N_O-H complex near the a-SiO2/a-InGaZnO4 interface, 3.0 Å into the amorphous InGaZnO4 from interface 1; HSE06 hybrid DFT (remark: one site in one model; a metastable level; the passivant doesn't stay bonded at the defect; includes a wider rearrangement of the stack; an unsure charge correction; its depth differs with its charge; this method missed its lab check); trap energy E_T − E_V for the +3/+2 transition, with respect to the a-InGaZnO4 valence band: 1.25 eV
Zn replacing Al near the interface of an amorphous Al2O3 layer on amorphous InGaZnO4, 0.0 Å into the amorphous InGaZnO4 from interface 1, at a site bonded to 5 O; TASK (remark: one site in one model; the glass itself may hold the carrier; involves a charge at which the stack's own anions bond to each other; the same calculation in HSE06 missed its lab check); trap energy E_T − E_V for the +1/-1 transition, with respect to the a-InGaZnO4 valence band: 0.35 eV